Computed values

A S substitutional on C complexed with a Ti substitutional on Si in 4H-carborundum (P6_3mc, #186) (4H polytype, charge 0, spin 1, on the quasi-cubic site of C and the quasi-cubic site of Si, about C3v symmetry, nucleus: Si with 4 C at 1.81 to 1.91 Å, 3.17 Å from the atom with the most spin, mean of 6 alike) was studied in r²SCAN on HSE06 geometries, where its integrated spin magnetization in the atom's Voronoi volume equals 0.016 electrons.
Within r²SCAN on HSE06 geometries, a S substitutional on O complexed with a Zr substitutional on Hf in m-hafnium dioxide (charge -1, spin 1/2, on the O site with 3 Hf at a mean 2.08 Å, about C1 symmetry, nucleus: Hf with 7 O at 2.05 to 2.27 Å, 3.16 Å from the atom with the most spin) is found to have an integrated spin magnetization in the atom's Voronoi volume of 0.110 electrons.